When Cd<sub>3</sub>Pd<sub>2</sub>Mg (P6/mmm, #191) is calculated with HSE, the elastic modulus C<sub>33</sub> is 167.2 GPa, the elastic modulus C<sub>44</sub> is 32.65 GPa, the isotropic Poisson ratio (VRH) is 0.359, the longitudinal wave velocity of the polycrystalline aggregate is 3.749 km s⁻¹, the polycrystalline transverse sound velocity is 1.760 km s⁻¹ and the Θ<sub>D</sub> (elastic) is 215.6 K.
We ran GGA-PBEsol on Sc<sub>2</sub>La<sub>2</sub>Si<sub>2</sub>N (I4/mmm, #139) and found that its elastic modulus C<sub>33</sub> is 152.9 GPa, its elastic modulus C<sub>44</sub> is 33.26 GPa, its isotropic Poisson ratio (VRH) is 0.247, its longitudinal wave velocity of the polycrystalline aggregate is 5.610 km s⁻¹, its polycrystalline transverse sound velocity is 3.249 km s⁻¹ and its Θ<sub>D</sub> (elastic) is 388.3 K.